Calculated properties

At the DFT-LDA level, ordered Sc0.25In0.5Al0.25N [R-3m, #166] (+3.6% (0001) biaxial strain) shows a volume of 11.5 Å³ per atom. According to r2SCAN meta-GGA, Na2LiAg2AuC6 [C2, #5] has a mean electronic relative permittivity of 3.794 and a long-wavelength refractive index (mean over directions) of 1.948. At the DFT (PBEsol) level, the Co-Sn compound CoSn2 [I4/mcm, #140] shows a resistivity at 300 K of 13.2 μΩ cm. At the HSE06 hybrid DFT level, fergusonite YNbO4 shows a mean distance from Y to its 8 nearest neighbours of 2.358 Å. At the Stillinger-Weber (force field) level, ordered ZnS0.75Se0.25 [P-4m2, #115] (remark: without LO-TO splitting) shows a highest zone-center phonon frequency of 462 cm⁻¹. According to DFT (PBEsol), the Hf-Fe-Ir-In compound HfFeIrIn [F-43m, #216] (ε_biax = +2.4% in the (110) plane, all other strains zero) has a density of states within about 0.2 eV of the Fermi level of 0.308 states/eV per atom, a mean Fermi velocity of 2.281 10⁵ m/s, an energy relative to the unstrained cell of 24.98 meV/atom and a mean in-plane stress, positive in tension of 9.961 GPa. According to r2SCAN meta-GGA, the lead aluminum niobium oxide Pb2AlNbO6 [Fm-3m, #225] (+1.2% shear, axes [001] and [110]) has a mean distance to the nearest neighbour of 2.101 Å, a shortest distance from Pb to its first shell of neighbours of 2.758 Å and a longest distance from Pb to its first shell of neighbours of 2.792 Å. At the HSE06 hybrid DFT level, the Nb-Mn compound Nb5Mn [Cmmm, #65] (remark: without LO-TO splitting) shows a highest zone-center phonon frequency of 271 cm⁻¹.